Calculated properties

Within PBEsol, N$_{4}$Sc$_{2}$SnZn in Pm, No. 6 is found to have a B$_{0}$ of 138 GPa.